When missing O atom with N added, near the boundary of amorphous HfO₂ on amorphous SiO₂ (1.2 Å deep in a-HfO₂, measured from interface 1) is calculated with HSE (remark: one site in one model; the passivant doesn't stay bonded at the defect; includes a wider rearrangement of the stack; an unsure charge correction; this method missed its lab check), the +5/+2 CTL referenced to the VBM of amorphous HfO₂ is 1.65 eV.